[PET-OMat-S+D3(BJ) (machine-learned potential)] tetragonal ZrSiTe (P4/nmm, no. 129): lowest optical phonon at the zone centre (negative if imaginary) = 102.9 cm⁻¹
[PBE] WMoS₄, nanosheet, uniaxial strain of +2% in the sheet plane, transverse to the shortest primitive vector, no Poisson relaxation: hole mass (harmonic mean over directions) = 0.461 m_e